Simulation summary

Compound; Space group; Functional; Remark; Magnetization M [Bohr magnetons per atom]
Fe₇Al₂Si₄; P6/mmm; r2SCAN; -; 1.15
LiNiVO4; P4122; r2SCAN+rVV10; -; 0.00
TiNb₂N₄; P6₃/mmc; r2SCAN; -; 0.00
PtMoO₄; P2₁/c; r2SCAN+U; -; 0.00
yttrium(II) oxide; R3̄m; r2SCAN; -; 0.00
NaCa₃SiS₃; I4̄3m; r2SCAN; -; 0.00
BeInAlSiP₄; I4̄; r2SCAN; -; 0.00
Nb₁₂Si₁₁B; Amm2; PBEsol; -; 0.00
Cs2LiGaAs2; Cmce; HSE06+D3; -; 0.00
K₂SiAs₂; Ibam; r2SCAN+rVV10; -; 0.00
ordered Hf₁.₅Zr₀.₅N; C2/m; r2SCAN; -; 0.00
Sr₂SnSe₅; P2₁2₁2; r2SCAN+rVV10; -; 0.00
Zn₃Se₂S; Cmc2₁; r2SCAN+rVV10; -; 0.00
NdCoSi; P213; r2SCAN+rVV10; 4f moments left out; 0.00
TiNi₂Pt; P4/mmm; r2SCAN; -; 0.00
TmMg7B16; P6/mmm; PBEsol; 4f moments left out; 0.00